Calculated properties

orthorhombic HfTi<sub>3</sub>O<sub>8</sub> (space group #21), at p = 16 GPa / RPBE (remark: doubtful) / hole mass (harmonic mean over directions) 2.049 m_e
tetragonal LaYAl<sub>2</sub>O<sub>6</sub> (space group #121), -1% (001) biaxial strain / GGA-PBEsol / hole mass (harmonic mean over directions) 0.970 m_e
tetragonal Ba<sub>2</sub>AlTaO<sub>6</sub> (space group #123), +2% (100) biaxial strain / GGA-PBEsol (remark: doubtful) / hole mass (harmonic mean over directions) 1.384 m_e
orthorhombic MoW<sub>3</sub>S<sub>8</sub> (space group #44), -0.8% (001) biaxial strain / PBE+D3(BJ) / hole mass (harmonic mean over directions) 0.639 m_e / energy relative to the unstrained cell 1.299 meV/atom / mean in-plane stress, positive in tension -1.355 GPa
orthorhombic MgHfTiO<sub>5</sub> (space group #38), -3.6% strain along the [001] axis, no transverse cell relaxation / GGA-PBEsol / hole mass (harmonic mean over directions) 3.040 m_e / uniaxial stress, positive in tension -10.45 GPa
hexagonal MoSeTe (space group #187), under biaxial strain of +2.25% in the (0001) plane, other dimensions fixed / rev-vdW-DF2 (remark: doubtful: the gap is so narrow that the bands may be inverted) / hole mass (harmonic mean over directions) 0.867 m_e
Suzuki-type Na<sub>6</sub>MnCl<sub>8</sub>, under uniaxial strain of +3% in the [110] direction / DFT-LDA (remark: doubtful) / hole mass (harmonic mean over directions) 3.944 m_e
cubic ZrO2 (space group Fm-3m) / GGA-PBE / hole mass (harmonic mean over directions) 0.708 m_e / shear modulus (Hill average) 116.3 GPa / Young's modulus (Hill average) 300.2 GPa / elastic constant C11 529.9 GPa / elastic constant C12 92.82 GPa [experimental value: Young's modulus = 200 GPa (cubic, ceramic, 293 K), C11 = 410 GPa (cubic, single crystal), C12 = 110 GPa (cubic, single crystal); ZrO2 (monoclinic, P21/c): shear modulus = 97 GPa (polycrystal, extrapolated to zero porosity)]
Zn<sub>2</sub>SiO<sub>4</sub>-II, -0.75% (001) biaxial strain / r²SCAN / hole mass (harmonic mean over directions) 2.929 m_e / energy relative to the unstrained cell 0.569 meV/atom / mean in-plane stress, positive in tension -0.974 GPa
rhombohedral Mg<sub>2</sub>CdZn<sub>2</sub>O<sub>5</sub> (space group #160) / DFT-LDA / hole mass (harmonic mean over directions) 0.921 m_e
rhombohedral Zr<sub>3</sub>Si<sub>3</sub>N<sub>8</sub> (space group #146), -1.5% (0001) biaxial strain / GGA-PBEsol / hole mass (harmonic mean over directions) 1.456 m_e / energy relative to the unstrained cell 5.897 meV/atom / mean in-plane stress, positive in tension -5.379 GPa
rhombohedral LiSbSe<sub>2</sub> (space group #166) / PBE+D3 / hole mass (harmonic mean over directions) 0.693 m_e / shear modulus (Hill average) 27.46 GPa / Young's modulus (Hill average) 67.98 GPa / elastic constant C11 90.00 GPa / elastic constant C12 25.80 GPa
rhombohedral RbNbN<sub>2</sub> (space group #166) / GGA-PBEsol / hole mass (harmonic mean over directions) 0.306 m_e
rhombohedral ScInAl<sub>2</sub>O<sub>6</sub> (space group #146), under uniaxial strain of -4.5% in the [0001] direction / GGA-PBE / hole mass (harmonic mean over directions) 0.891 m_e / energy relative to the unstrained cell 14.55 meV/atom / uniaxial stress, positive in tension -9.617 GPa
PbF2 (space group Fm-3m), -1.2% biaxial strain in the (001) plane / vdW-DF (remark: doubtful) / hole mass (harmonic mean over directions) 5.715 m_e
cubic LaAlO3 (space group Pm-3m), +1% biaxial strain in the (111) plane / GGA-PBEsol (remark: doubtful) / hole mass (harmonic mean over directions) 0.901 m_e